At the PBEsol level, Zr2InC (R3m) shows an electronic density of states near the Fermi level (within about 0.2 eV) of 0.300 states/eV per atom and a Fermi-surface average of vF of 5.387 10⁵ m/s. At the WC level, full-Heusler VRu2Si (at 10 GPa) (remark: not the ground state) shows an electronic density of states near the Fermi level (within about 0.2 eV) of 0.774 states/eV per atom, a Fermi-surface average of vF of 2.160 10⁵ m/s, a spin polarisation in the vicinity of the Fermi level of 70.16 % and a maximum site-projected spin moment of 0.733 μ_B. According to optB86b-vdW, SrHfAu2 (P4/mmm) has an electronic density of states near the Fermi level (within about 0.2 eV) of 0.778 states/eV per atom. At the PBEsol level, PdCu4Sb (F-43m) (at 4 GPa) shows an electronic density of states near the Fermi level (within about 0.2 eV) of 0.385 states/eV per atom. At the HSEsol level, PtB (platinum monoboride) (P4/nmm) shows an electronic density of states near the Fermi level (within about 0.2 eV) of 0.275 states/eV per atom. According to LDA (VWN), CaAl2La (Fm-3m) has an electronic density of states near the Fermi level (within about 0.2 eV) of 0.776 states/eV per atom and a Fermi-surface average of vF of 4.465 10⁵ m/s. At the M06-SX level, ScTi5 (P-62m) shows an electronic density of states near the Fermi level (within about 0.2 eV) of 0.375 states/eV per atom. According to SCAN, NbPdGe (P-6m2) has an electronic density of states near the Fermi level (within about 0.2 eV) of 0.678 states/eV per atom. According to HSE06, L12 titanium trialuminide (Pm-3m) (sheared by +3% between the [110] and [001] axes) has an electronic density of states near the Fermi level (within about 0.2 eV) of 0.495 states/eV per atom, a Fermi-surface average of vF of 5.746 10⁵ m/s, a strain energy per atom of 3.297 meV/atom and a σ_shear of 2.424 GPa. According to HSE06, InGa2AlN2As2 (Pm) (using the InGa2AlN2P2 cell parameters) has an electronic density of states near the Fermi level (within about 0.2 eV) of 0.075 states/eV per atom. At the HSE06 level, ZrAuGa2 (P4/mmm) shows an electronic density of states near the Fermi level (within about 0.2 eV) of 0.274 states/eV per atom, a Fermi-surface average of vF of 8.202 10⁵ m/s, a Hill-averaged shear modulus GH of 55.22 GPa, a polycrystalline Young's modulus (Hill) of 144.2 GPa, an elastic stiffness constant C11 of 182.3 GPa and an elastic stiffness constant C12 of 109.4 GPa. According to LAK, TaIr2B4 (Immm) (using the TaCo2B4 cell parameters) has an electronic density of states near the Fermi level (within about 0.2 eV) of 0.145 states/eV per atom. According to r²SCAN, YMn2GeSi (I4mm) has an electronic density of states near the Fermi level (within about 0.2 eV) of 0.578 states/eV per atom, a spin polarisation in the vicinity of the Fermi level of -18.28 % and a maximum site-projected spin moment of 2.627 μ_B. At the LDA level, Rb2NbF4 (I4/mmm) shows an electronic density of states near the Fermi level (within about 0.2 eV) of 0.665 states/eV per atom. According to PBEsol, MnAg2SnTe4 (I-42m) has an electronic density of states near the Fermi level (within about 0.2 eV) of 0.291 states/eV per atom, a spin polarisation in the vicinity of the Fermi level of 4.65 % and a maximum site-projected spin moment of 4.027 μ_B. At the r²SCAN level, CoSi2 (cobalt disilicide) (I4/mcm) shows an electronic density of states near the Fermi level (within about 0.2 eV) of 0.327 states/eV per atom. At the r²SCAN level, Ti2GaP (R-3m) shows an electronic density of states near the Fermi level (within about 0.2 eV) of 0.572 states/eV per atom, a Fermi-surface average of vF of 2.409 10⁵ m/s, a Drude plasma energy ħω_p averaged over directions of 2.430 eV, a bare in-plane plasma frequency ωp,ab of 2.377 eV, a c-axis unscreened plasma energy of 2.533 eV and an orientationally averaged ρλ figure of merit of 22.03 10⁻¹⁶ Ω m². At the PBEsol level, FeZn2Cu (P4/mmm) shows an electronic density of states near the Fermi level (within about 0.2 eV) of 0.429 states/eV per atom, a Fermi-surface average of vF of 5.270 10⁵ m/s, a spin polarisation in the vicinity of the Fermi level of -32.27 %, a Hill-averaged shear modulus GH of 54.67 GPa, a polycrystalline Young's modulus (Hill) of 146.0 GPa and an elastic stiffness constant C11 of 278.1 GPa. According to optB86b-vdW, SnGe3Pb6 (I-4m2) has an electronic density of states near the Fermi level (within about 0.2 eV) of 0.234 states/eV per atom. At the r²SCAN level, WMo (Cmmm) shows an electronic density of states near the Fermi level (within about 0.2 eV) of 0.484 states/eV per atom, a Fermi-surface average of vF of 8.126 10⁵ m/s, a Drude plasma energy ħω_p averaged over directions of 7.933 eV and an orientationally averaged ρλ figure of merit of 7.437 10⁻¹⁶ Ω m². According to HSE06, Au5AgSi (P4/mmm) (remark: doubtful) has an electronic density of states near the Fermi level (within about 0.2 eV) of 0.315 states/eV per atom. At the vdW-DF3-opt1 level, CaScAu2Ga2 (P-3m1) (at 2 GPa) shows an electronic density of states near the Fermi level (within about 0.2 eV) of 0.404 states/eV per atom. According to r²SCAN, In4NP3 (R3m) (remark: doubtful: the average over energy may be far from the value at the Fermi level itself, and can even change the other way) has an electronic density of states near the Fermi level (within about 0.2 eV) of 0.045 states/eV per atom. According to LAK, hR24-WB3 (R-3m) has an electronic density of states near the Fermi level (within about 0.2 eV) of 0.091 states/eV per atom.